{"formula": "triclinic ordered Zn1.5Cd0.5GaNO2", "sg": "P1, triclinic", "xc": "HSE06", "energy of mixing ΔE_mix (reference states: Zn2GaNO2 and Cd2GaNO2, both in space group Cmc21) [meV/atom]": 9.192}